DFT results

[vdW-DF3-opt2] spinel mercury chromium sulfide (remark: without LO-TO splitting): highest zone-center phonon = 369 cm⁻¹
[LAK] phosphoric acid (H3PO4) (P2_1/c, no. 14): theoretical least direct gap = 6.46 eV